Computed values

With DFT (r2SCAN), we obtain for Eu2STe in P4/mmm (+3% uniaxial strain along [100]) a magnetic moment of 3.50 μB/atom. With optB88-vdW, we obtain for Cs$_{4}$CrSe$_{4}$ in No. 121 (in the unit cell of Cs$_{4}$CrTe$_{4}$) a magnetic moment of 0.22 μB/atom.